Simulation summary

gaseous Ta(NtBu)Cl, name: (tert-butylimido)chlorotantalum by ωB97M-V//ωB97X-D3(BJ) (remark: spin-contaminated) => Ta 6s weight in the hole orbital created by vertical ionization 47 %, Ta 5d weight in the hole orbital created by vertical ionization 43 %, vacated-MO fraction outside the free atoms' occupied AO shells (vertical ionization) 5 %, RMS radius of the orbital vacated by vertical ionization 1.6 Å